{"compound": "CaMnF6", "space_group": "C2/m", "system": "(010) surface, 8.6 Å film", "method": "PBEsol", "largest spin moment on one atom [μB]": 2.460}
{"compound": "LiFeAl2O6", "space_group": "C2/m", "method": "r2SCAN", "remark": "not the ground state", "largest spin moment on one atom [μB]": 2.567}
{"compound": "Mn3Al2B2", "space_group": "Cmmm", "system": "(100) surface, 5.7 Å film", "method": "PBEsol", "remark": "doubtful: the cells may differ in a second way, such as a distortion that only some of them made, so their differences needn't come from the stated change", "largest spin moment on one atom [μB]": 3.352}
{"compound": "NaCl-type SnTe", "system": "Re substituting for Sn, 1 in 16", "method": "Hartree-Fock", "largest spin moment on one atom [μB]": 1.323}
{"compound": "GdSi(010) slab", "space_group": "Pnma", "system": "3.8 Å film", "method": "PBEsol", "largest spin moment on one atom [μB]": 6.970}
{"compound": "LiCr2IO6", "space_group": "R3", "method": "r2SCAN", "largest spin moment on one atom [μB]": 2.843}
{"compound": "VPt2SSe5", "system": "isolated sheet", "method": "r2SCAN", "largest spin moment on one atom [μB]": 1.257}
{"compound": "NbVI6", "space_group": "P-31m", "method": "HISS", "largest spin moment on one atom [μB]": 2.728}
{"compound": "YFeF6", "space_group": "C2/m", "system": "(100) surface, 13.1 Å film", "method": "PBEsol", "largest spin moment on one atom [μB]": 4.046}
{"compound": "GdO2", "space_group": "C2/m", "method": "HISS", "largest spin moment on one atom [μB]": 6.924}
{"compound": "KMnCl3(100) slab", "space_group": "P4/mbm", "system": "6.9 Å film", "method": "r2SCAN", "remark": "not the ground state", "largest spin moment on one atom [μB]": 4.514}
{"compound": "Rb2VF2Br4(101) slab", "space_group": "I4/mmm", "system": "11.6 Å film", "method": "HSE06", "largest spin moment on one atom [μB]": 0.759}